Simulation summary

amorphous InGaZnO4 of low density (5.24 g/cm³), O atom (neighbours Ga at 1.83 Å (which has 4 O), Zn at 1.97 Å (3 O), In at 2.13 Å (5 O); 3.14 Å from the defect) at an O vacancy (charge +1; the missing O was bonded to 1 In, 1 Ga and 1 Zn; nearest metals Ga at 1.5 Å, Zn at 2.0 Å, In at 2.4 Å, Zn at 3.0 Å and In at 3.6 Å) by HSE06 on r²SCAN geometries (remark: not checked against measurements; a learned potential made the glass; this form is never the stable one in HSE06) -> isotropic ¹⁷O hyperfine coupling -57.5 MHz, principal ¹⁷O hyperfine value (smallest in size) -45.1 MHz, principal ¹⁷O hyperfine value (middle in size) -45.4 MHz, principal ¹⁷O hyperfine value (largest in size) -82.2 MHz